Simulation summary

Calculations on beta-CaB4O7 with DFT-r2SCAN yield an incompressibility of 144 GPa.